First-principles data

Task: estimate the PET-OMat-S+D3(BJ) (machine-learned potential) result for K2TiH6 (P-62m).
Answer: bulk modulus B_0 42 GPa

Q: What does hybrid DFT (HSE06) give for tetragonal Ni-Pt-Mn compound Ni2PtMn (P4/mmm)?
A: The bulk modulus B_0 is 151 GPa.